Calculated properties

Rh₂MnGa (Fm3̄m, No. 225) | r²SCAN | logarithmic volume derivative of the magnetic moment 0.42 | incompressibility K 199 GPa